At the TASK level, a Si vacancy near the SiO2/Si0.75Ge0.25(001) interface (Si0.75Ge0.25 strained to Si) (3.5 angstroms inside the Si0.75Ge0.25 from interface 1, at a site with 1 Ge and 3 Si bonds) (remark: one site in one model; one charge is only metastable; a nearby site is lower; a lower state of another sort isn't counted; includes a wider rearrangement of the stack; the same calculation in HSE06 missed its lab check) shows a thermodynamic charge-state transition energy (+1/0) from the valence band top of Si0.75Ge0.25 of -0.53 eV.

At the r²SCAN level, interstitial H near the interface of pseudomorphic Si on Si0.75Ge0.25(001) (depth 4.1 Å in Si0.75Ge0.25 (interface 1), 2-fold Si coordination for q = +1, 1-fold for q = -1) (remark: one site in one model; the same calculation in HSE06 missed its lab check) shows a thermodynamic charge-state transition energy (+1/-1) from the valence band top of Si0.75Ge0.25 of 0.31 eV.